Computed values

compound & space group & case & method & result \\
\hline
1T-ZrSe₂ & - & conduction electrons & HSE06 + SOC & peak τ-scaled power factor σS²/τ at room temperature 21 ×10¹⁰ W/(m K² s); peak τ-scaled power factor σS²/τ at 600 K 64 ×10¹⁰ W/(m K² s); peak τ-scaled power factor σS²/τ at 900 K 110 ×10¹⁰ W/(m K² s) \\
BSF & P2₁/m & evaluated at temperature T = 300 K & r²SCAN+rVV10 & median phonon mean free path for heat conduction 11 nm; median velocity of the phonons responsible for heat conduction 3.9 km s⁻¹; median τ of heat-carrying phonons 2.6 ps \\
strontium technetium oxide (SrTcO₃) & Pnma & evaluated at temperature T = 600 K & r2SCAN meta-GGA & a-axis lattice thermal conductivity 2.9 W/mK; lattice thermal conductivity κl in the b direction 2.5 W/mK; lattice thermal conductivity along the c axis 2.8 W/mK \\
calcium bismuth hafnium oxide (CaBi₂HfO₆) & R3 & - & r2SCAN meta-GGA & mean on-site interatomic force constant (IFC) for Ca 156 N/m; mean on-site interatomic force constant (IFC) for Bi 183 N/m; mean on-site interatomic force constant (IFC) for Hf 365 N/m; mean on-site interatomic force constant (IFC) for O 150 N/m \\